Computed values

Al3LaTe6 (C2/c) | PET-MAD, harmonic, on a structure that the potential relaxed and DFT didn't | wavenumber of the lowest-lying q = 0 optical phonon computed with an ML potential (negative for an unstable mode) 33 cm-1 | ω_max(Γ) (MLIP, no LO-TO splitting) 366 cm-1 | lowest cell-doubling zone-boundary phonon frequency (MLIP, imaginary modes shown as negative) 20 cm-1 | most negative phonon frequency (MLIP, 0 if no imaginary modes) 0 cm-1 | MLIP maximum phonon frequency 370 cm-1 | average vibrational frequency calculated with a machine-learned force field 149 cm-1
CuLaBa3As4 (Cm) | r²SCAN | average volume per atom 30.5 Å³/atom
Zn4RuLa2 (P4/nmm) | r²SCAN | incompressibility 85 GPa
Y3Gd2CaKO5Br2Cl4 (Cm) | HSE | E_form -2.87 eV per atom
ZnMg2O3 (Imm2) | r²SCAN | computed bandgap 2.95 eV
HgAuCaNaAs2 (P21/m) | r²SCAN | shear modulus 21 GPa | tensile modulus 53 GPa
Al2ZnSi2 (Cmcm) | r²SCAN | average volume per atom 17.6 Å³/atom
ScFeCaO4 (P4/nmm) | r2SCAN+U | mass per unit volume 3.79 g/cm3 | E_compound − E_competing phases 282 meV/atom
NiCu2SiS4 (Fmm2) | r²SCAN | largest atomic magnetic moment 1.28 Bohr magnetons | net magnetization 0.00 T | magnitude of the spin polarization at the Fermi level 0.00 % | energy of the lowest non-ferromagnetic order relative to the ferromagnetic state -6 meV per magnetic atom
BaRhO3 (barium rhodate) (Pnma) | r²SCAN | mass per unit volume 6.48 g/cm3 | E_coh 5.05 eV per atom | DOS(E_F) 0.315 per eV per atom
InCd2LiTe4 (Pmn21) | HSE | computed direct band gap 1.98 eV | mass per unit volume 5.19 g/cm3
PbCo (P4/nmm) | r²SCAN | mass per unit volume 10.64 g/cm3 | E_compound − E_competing phases 326 meV/atom | E_coh 3.45 eV per atom | DOS(E_F) 0.86 per eV per atom